Simulation summary

r2SCAN+rVV10 run on Sn3SbO4F3 in R3 finished: formation energy = -1.80 eV per atom
HSE run on CHfN2Nb2 in Immm, orthorhombic (remark: doubtful: it includes the strain energy of another functional's geometry) finished: formation energy = -1.16 eV per atom